Computed values

H-passivated Ge(110) slab, one H per top Ge atom, with 0.7 HF per square nanometre adsorbed on it, reaction HF(g) → HF(surface, split or whole), 1.36 nm² supercell; rev-vdW-DF2//r2SCAN+rVV10 (remark: r2SCAN+rVV10 missed its lab check on metals; a rebuilt layer, which a real surface needn't reach); integral reaction energy at this coverage, averaged from zero coverage: 0.17 eV
W(100) surface carrying 15.0 adsorbed fluorine atoms per nm², with no termination before adsorption, reaction HF(g) → F(surface) + 1/2 H2(g), 0.80 nm² supercell; rev-vdW-DF2//r2SCAN+rVV10 (remark: r2SCAN+rVV10 missed its lab check; r2SCAN+rVV10's magnetism here may be an artefact); integral reaction energy at this coverage, averaged from zero coverage: -1.47 eV
initially bare Si0.5Ge0.5(100)-p(2×2) with buckled dimers after adsorption of 0.8 O per nm², reaction O(g) → O(surface), 1.23 nm² supercell; RPBE//r2SCAN+rVV10 (remark: r2SCAN+rVV10 missed its lab check on metals; a rebuilt layer, which a real surface needn't reach; one random arrangement of the alloy); integral reaction energy at this coverage, averaged from zero coverage: -6.10 eV
Ru(10-10) surface carrying 6.5 adsorbed fluorine atoms per nm², with no termination before adsorption, reaction 1/2 F2(g) → F(surface), 0.92 nm² supercell; RPBE//r2SCAN+rVV10 (remark: r2SCAN+rVV10 missed its lab check; its electronic state is in doubt; r2SCAN+rVV10's magnetism here may be an artefact); integral reaction energy at this coverage, averaged from zero coverage: -2.92 eV; mean ΔE_rxn from 4.4 nm⁻² up to this coverage: -2.64 eV
initially bare Si-Co-Si-trilayer-terminated CoSi2(111) after adsorption of 3.6 S per nm², reaction 1/2 S2(g) → S(surface), 1.10 nm² supercell; rev-vdW-DF2//r2SCAN+rVV10 (remark: not checked against measurements; a rebuilt layer, which a real surface needn't reach); integral reaction energy at this coverage, averaged from zero coverage: -1.93 eV; mean ΔE_rxn from 0.9 nm⁻² up to this coverage: -1.95 eV
(10-10) surface of GaN, capped with one OH per top-layer Ga and one H per top-layer N, after uptake of 6.1 HCl per nm², reaction HCl(g) → HCl(surface, split or whole), 0.99 nm² supercell; r2SCAN+rVV10 (remark: not checked against measurements; a rebuilt layer, which a real surface needn't reach); integral reaction energy at this coverage, averaged from zero coverage: -1.12 eV; mean ΔE_rxn from 4.1 nm⁻² up to this coverage: -0.96 eV
initially bare Rh(100), after adsorbing 7.0 I per nm², reaction HI(g) → I(surface) + 1/2 H2(g), 1.15 nm² cell; RPBE//r2SCAN+rVV10 (remark: r2SCAN+rVV10 missed its lab check; r2SCAN+rVV10's magnetism here may be an artefact); integral reaction energy at this coverage, averaged from zero coverage: -1.30 eV
initially bare 4H-SiC(11-20) slab + 1.9 H nm⁻², reaction H(g) → H(surface), 1.07 nm² supercell; HSE06//r2SCAN+rVV10 (remark: r2SCAN+rVV10 missed its lab check on metals); integral reaction energy at this coverage, averaged from zero coverage: -3.53 eV
initially bare Pd(111), after adsorbing 1.3 O per nm², reaction H2O(g) → O(surface) + H2(g), 0.79 nm² cell; rev-vdW-DF2//r2SCAN+rVV10 (remark: r2SCAN+rVV10 missed its lab check; its electronic state is in doubt; r2SCAN+rVV10's magnetism here may be an artefact); integral reaction energy at this coverage, averaged from zero coverage: 1.02 eV
initially bare NbN(100), after replacing 10.3 N per nm² by O, reaction N(surface) + H2O(g) + 1/2 H2(g) → O(surface) + NH3(g), 0.78 nm² cell; rev-vdW-DF2//r2SCAN+rVV10 (remark: not checked against measurements; a rebuilt layer, which a real surface needn't reach); integral reaction energy at this coverage, averaged from zero coverage: -0.32 eV; mean ΔE_rxn from 7.7 nm⁻² up to this coverage: -0.43 eV
α-quartz SiO2(0001) with 9.7 F per nm², after replacing 2.8 O per nm² by 2 F each, reaction O(surface) + F2(g) → 2 F(surface) + 1/2 O2(g), 1.44 nm² cell; r2SCAN+rVV10 (remark: not checked against measurements); integral reaction energy at this coverage, averaged from zero coverage: -3.97 eV
hydroxylated rutile-phase SnO2(110) with 4.7 and 4.7 nm⁻² of terminal and bridging OH respectively, after substituting Br for 2.3 nm⁻² of OH, reaction OH(surface) + 1/2 Br2(g) → Br(surface) + 1/2 O2(g) + 1/2 H2(g), 1.29 nm² supercell; RPBE//r2SCAN+rVV10 (remark: not checked against measurements; sensitive to the slab's thickness); integral reaction energy at this coverage, averaged from zero coverage: 1.57 eV